Calculated properties

DFT-r2SCAN predicts that bulk GaAs (F-43m) in which Ca substitutes for 6.25% of the Ga (N_Ca = 1.4×10²¹ cm⁻³) (neutral dopants in a periodic supercell, undoped r2SCAN lattice parameters, without SOC) (remark: not checked against measurements) has an unfolded-band spectral weight at k_F of 59 %, a Ca contribution to the band at the Fermi level of 5.5 % and a band weight on replaced host atom (undoped, at FS) of 1.8 %.